Simulation summary

* Ba2TiSnO6 (space group Fm-3m, #225), Sb_Sn: r²SCAN with HSE06 band edges unpaired-spin count for q = +1 0.00, unpaired-spin count for q = 0 1
* scheelite strontium tungstate, Li_Sr: r²SCAN with HSE06 band edges unpaired-spin count for q = +1 0.00, unpaired-spin count for q = 0 1, unpaired-spin count for q = -1 0.00
* GaSe2 (space group P1, #1), V_Se, Wyckoff site 1a, x = 0.5, y = 0.89, z = 0.24: r²SCAN+rVV10 with HSE06 band edges (remark: From another starting structure this defect rearranged the whole cell, so a lower form exists, its energies are upper limits, and its levels may be wrong) unpaired-spin count for q = 0 0.00, unpaired-spin count for q = -1 1, unpaired-spin count for q = -2 0.00
* LaSbS2Br2 (space group P21/c, #14), N_S, at (0.16, 0.67, 0.8) on a 4e lattice site: r²SCAN+rVV10 with HSE06 band edges unpaired-spin count for q = +1 0.00, unpaired-spin count for q = 0 1, unpaired-spin count for q = -1 0.00
* 4H-silicon carbide (space group P63mc, #186), Cu_C, Wyckoff site 2a, x = 0, y = 0, z = 0.19: r²SCAN with HSE06 band edges (remark: further charges may be stable) unpaired-spin count for q = +3 0.00, unpaired-spin count for q = +2 1, unpaired-spin count for q = -2 1
* sodium monophosphide (space group P212121, #19), N_P, Wyckoff site 4a, x = 0.11, y = 0.56, z = 0.53: r²SCAN with HSE06 band edges unpaired-spin count for q = +1 1, unpaired-spin count for q = 0 0.00, unpaired-spin count for q = -1 1
* NaDySe2 (space group R-3m, #166), V_Se: r²SCAN+rVV10 with HSE06 band edges (remark: further charges may be stable) unpaired-spin count for q = +2 0.00, unpaired-spin count for q = +1 1, unpaired-spin count for q = 0 0.00
* platinum triiodide (space group C2/c, #15), Te_I, at (0.14, 0.1, 0.12), Wyckoff 8f: r²SCAN+rVV10 with HSE06 band edges unpaired-spin count for q = +1 0.00, unpaired-spin count for q = 0 1, unpaired-spin count for q = -1 0.00
* Ba4In2Te2Se5 (space group P4/mbm, #127), F_Se, Wyckoff site 2a, x = 0, y = 0, z = 0: r²SCAN+rVV10 with HSE06 band edges unpaired-spin count for q = +1 0.00, unpaired-spin count for q = 0 1, unpaired-spin count for q = -1 0.00
* ZrOTe (space group P4/nmm), Co on Zr's site: r²SCAN+rVV10 with HSE06 band edges unpaired-spin count for q = 0 3, unpaired-spin count for q = -1 4, unpaired-spin count for q = -2 3, unpaired-spin count for q = -3 2
* Pb3ZrTi2O9 (space group Cm, #8), Al_Zr: r²SCAN with HSE06 band edges (remark: further charges may be stable) unpaired-spin count for q = +1 0.00, unpaired-spin count for q = 0 1, unpaired-spin count for q = -1 0.00
* titanium dioxide-II, N_O: r²SCAN with HSE06 band edges (remark: further charges may be stable) unpaired-spin count for q = +3 2, unpaired-spin count for q = +1 0.00, unpaired-spin count for q = -1 0.00
* Ba3(VO)2(PO4)4 (space group P-1, #2), La_Ba, Wyck. 2i, x/a = 0.42, y/b = 0.79, z/c = 0.41: r²SCAN with HSE06 band edges (remark: further charges may be stable) unpaired-spin count for q = +1 0.00, unpaired-spin count for q = 0 1
* ilmenite-type ZnSnO3 (space group R-3), Al on Sn's site: r²SCAN with HSE06 band edges (remark: further charges may be stable) unpaired-spin count for q = 0 1, unpaired-spin count for q = -1 0.00
* Ca2HfO4 (space group Pbam, #55), Ca_i: r²SCAN with HSE06 band edges (remark: further charges may be stable) unpaired-spin count for q = +2 0.00, unpaired-spin count for q = +1 1, unpaired-spin count for q = 0 0.00
* YSi3N5 (space group P212121, #19), Al_Si, Wyckoff site 4a, x = 0.04, y = 0.96, z = 0.04: r²SCAN with HSE06 band edges (remark: further charges may be stable) unpaired-spin count for q = 0 1, unpaired-spin count for q = -1 0.00
* Mg2Mo3O8 (space group P63mc), Mg vacancy, site 2b at 1/3 2/3 0: r²SCAN with HSE06 band edges unpaired-spin count for q = -1 1, unpaired-spin count for q = -2 0.00
* triclinic silver dimolybdate, Nb_Mo, Wyck. 2i, x/a = 0.24, y/b = 0.73, z/c = 0.04: r²SCAN with HSE06 band edges unpaired-spin count for q = 0 1, unpaired-spin count for q = -1 0.00
* ZrSnF6 (space group P2/c, #13), Al_Zr: r²SCAN+rVV10 with HSE06 band edges (remark: further charges may be stable) unpaired-spin count for q = +3 0.00, unpaired-spin count for q = +1 0.00, unpaired-spin count for q = 0 1, unpaired-spin count for q = -1 0.00
* perovskite calcium zirconium sulfide (space group Pnma, #62), Nb_Zr: r²SCAN with HSE06 band edges (remark: further charges may be stable) unpaired-spin count for q = +1 0.00, unpaired-spin count for q = 0 1, unpaired-spin count for q = -1 2, unpaired-spin count for q = -2 3
* pyrope (Mg3Al2Si3O12), V_Al: r²SCAN with HSE06 band edges unpaired-spin count for q = -2 1, unpaired-spin count for q = -3 0.00
* Sr2GaAlSe5 (space group Cmc21), Si on Al's site: r²SCAN+rVV10 with HSE06 band edges unpaired-spin count for q = +1 0.00, unpaired-spin count for q = 0 1, unpaired-spin count for q = -1 0.00
* 3R-molybdenum diselenide, H_i: r²SCAN+rVV10 with HSE06 band edges unpaired-spin count for q = +1 0.00, unpaired-spin count for q = 0 1
* Li2(OH)I (space group Pnma), I vacancy: r²SCAN with HSE06 band edges unpaired-spin count for q = +1 0.00, unpaired-spin count for q = 0 1, unpaired-spin count for q = -1 0.00